[r2SCAN+rVV10] ScTlCs2Br6 (R-3, No. 148): principal component of the electric field gradient at the scandium site = 0.186 ×10²¹ V/m², η of the EFG at Sc = 0.00, magnitude of e²qQ/h at the Sc site = 0.989 MHz, Sc NQR frequency ν_NQR (highest line) = 0.212 MHz, principal component of the electric field gradient at the bromine site = 13.3 ×10²¹ V/m², η of the EFG at Br = 0.10
[r2SCAN] SnPdEu (Pnma, No. 62): principal component of the electric field gradient at the europium site = 5.99 ×10²¹ V/m², η of the EFG at Eu = 0.29, magnitude of e²qQ/h at the Eu site = 131 MHz, Eu NQR frequency ν_NQR (highest line) = 38.6 MHz, principal component of the electric field gradient at the palladium site = 7.83 ×10²¹ V/m², η of the EFG at Pd = 0.24
[r2SCAN] Cu3ZnGa (Cmcm): principal component of the electric field gradient at the zinc site = -3.30 ×10²¹ V/m², η of the EFG at Zn = 0.08, magnitude of e²qQ/h at the Zn site = 9.74 MHz, Zn NQR frequency ν_NQR (highest line) = 2.92 MHz, principal component of the electric field gradient at the gallium site = -4.00 ×10²¹ V/m², η of the EFG at Ga = 0.22
[r2SCAN+rVV10] BiCoLa4Sb (Cmcm, No. 63): principal component of the electric field gradient at the cobalt site = -13.5 ×10²¹ V/m², η of the EFG at Co = 0.00, magnitude of e²qQ/h at the Co site = 137 MHz, Co NQR frequency ν_NQR (highest line) = 29.4 MHz, principal component of the electric field gradient at the bismuth site = -4.95 ×10²¹ V/m², η of the EFG at Bi = 0.04
[r2SCAN+U] Fe3B7O13I (F-43c): principal component of the electric field gradient at the iron site = 16.1 ×10²¹ V/m², η of the EFG at Fe = 0.88, principal component of the electric field gradient at the iodine site = -0.67 ×10²¹ V/m², η of the EFG at I = 0.00, magnitude of e²qQ/h at the I site = 11.1 MHz, I NQR frequency ν_NQR (highest line) = 3.34 MHz
[r2SCAN] ScAgSrSe3 (P2_1/m, No. 11): principal component of the electric field gradient at the scandium site = -1.24 ×10²¹ V/m², η of the EFG at Sc = 0.74, magnitude of e²qQ/h at the Sc site = 6.58 MHz, Sc NQR frequency ν_NQR (highest line) = 1.33 MHz
[r2SCAN+rVV10] C12H16Cl6N2O3 (P2/c): principal component of the electric field gradient at the nitrogen site = 3.50 ×10²¹ V/m², η of the EFG at N = 0.49, magnitude of e²qQ/h at the N site = 1.73 MHz, N NQR frequency ν_NQR (highest line) = 1.51 MHz
[r2SCAN+U] VScO3 (Pnma, No. 62): principal component of the electric field gradient at the scandium site = 5.25 ×10²¹ V/m², η of the EFG at Sc = 0.93, magnitude of e²qQ/h at the Sc site = 27.9 MHz, Sc NQR frequency ν_NQR (highest line) = 5.43 MHz, principal component of the electric field gradient at the vanadium site = -5.64 ×10²¹ V/m², η of the EFG at V = 0.33
[r2SCAN] Ti8Co2Bi (C2/m): principal component of the electric field gradient at the cobalt site = 4.36 ×10²¹ V/m², η of the EFG at Co = 0.25, magnitude of e²qQ/h at the Co site = 44.3 MHz, Co NQR frequency ν_NQR (highest line) = 9.44 MHz, principal component of the electric field gradient at the bismuth site = -17.8 ×10²¹ V/m², η of the EFG at Bi = 0.48
[r2SCAN+rVV10] C7H15NO5 (P2_1, No. 4): principal component of the electric field gradient at the nitrogen site = -2.60 ×10²¹ V/m², η of the EFG at N = 0.79, magnitude of e²qQ/h at the N site = 1.29 MHz, N NQR frequency ν_NQR (highest line) = 1.22 MHz
[r2SCAN+rVV10] C3H8INO2 (P2_1/c, No. 14): principal component of the electric field gradient at the nitrogen site = 2.16 ×10²¹ V/m², η of the EFG at N = 0.29, magnitude of e²qQ/h at the N site = 1.07 MHz, N NQR frequency ν_NQR (highest line) = 0.880 MHz, principal component of the electric field gradient at the iodine site = -8.46 ×10²¹ V/m², η of the EFG at I = 0.95
[r2SCAN+U+rVV10] MnKCs2Cl6 (I4/mmm, No. 139): principal component of the electric field gradient at the cesium site = 2.20 ×10²¹ V/m², η of the EFG at Cs = 0.00, magnitude of e²qQ/h at the Cs site = 0.182 MHz, Cs NQR frequency ν_NQR (highest line) = 0.039 MHz, principal component of the electric field gradient at the potassium site = -1.58 ×10²¹ V/m², η of the EFG at K = 0.00